First-principles data

## theta-Al2O3 in C2/m, N on O's site next to a vacancy of Al, charge 0, spin 1, on the Al site with 4 O at a mean 1.77 Å and the O site with 3 Al at a mean 1.83 Å, about Cs symmetry, nucleus: O with 1 N at 1.27 Å and 2 Al at 1.94 to 1.95 Å, 1.27 Å from the atom with the most spin
r²SCAN on HSE06 geometries results
remark: in a test radical the isotropic part was over 25% off the all-electron value
a_iso(¹⁷O): -38.9 MHz
uniaxial hyperfine constant b of the oxygen-17 nucleus (A∥ = a + 2b): 16.0 MHz